Computed values

[r²SCAN] YZr3N4 [Pm-3m], neutral carbon in an interstitial position, 32-atom cell, chemical potentials of the pure elements (remark: doubtful): defect formation enthalpy ΔHf = 3.94 eV
[LDA] Cs3Na3As2 [R-3m], neutral vacant sodium site, supercell of 32 atoms: theoretical E_LUMO − E_HOMO = 0.000 eV
[GGA-PBEsol] BaAg2GeSe4 [I222], arsenic substituting for selenium, 1 in every 16 substituted: substitution energy = 1.18 eV
[PBEsol+DMFT] FeRh4Si2 [R-3m]: maximum dynamically screened moment of a d shell in the paramagnetic state = 2.798 μB, largest instantaneous d-electron local moment = 2.955 μB
[optPBE-vdW] CuAsTe3 [Cmc21], (100) slab, 8.5-Å-thick slab: theoretical direct gap Eg,dir = 0.343 eV
[GGA-PBEsol] Fe2PtNi4 [Cm], (010) slab, 3.9-Å-thick slab: surface formation energy = 2.54 J m-2
[optB86b-vdW] Ba4BO7 [P1], pair in the middle configuration: theoretical largest gap near EF = 2.138 eV, theoretical E_LUMO − E_HOMO = 0.100 eV
[SOGGA] ScBi3Se6 [P21/m], (010) slab, 8.0-Å-thick slab: IP = 5.26 eV
[PET-OMAD-S (machine-learned potential)] MgPb3Sn2Se6 [P3m1]: C44 = 40.51 GPa, Hill-averaged Poisson ratio = 0.294
[GGA-PBEsol] CaRh2Al2 [P4/nmm], (100) slab, 8.5-Å-thick slab: surface formation energy = 1.56 J m-2
[HSE] InSnSe3, neutral tin antisite on the selenium site in a sheet, 30-atom cell, chemical potentials of the pure elements (remark: doubtful: it includes the strain energy of another functional's geometry): defect formation enthalpy ΔHf = 0.72 eV
[r²SCAN] Na2AcBiSe4 [P2/m], neutral vacant selenium site (next to 1 Ac, 2 Bi and 3 Na), supercell of 32 atoms: mean radial shift ⟨Δr⟩ of the defect's first neighbours (negative if inward) = 0.058 Å, largest host-atom relaxation distance = 0.443 Å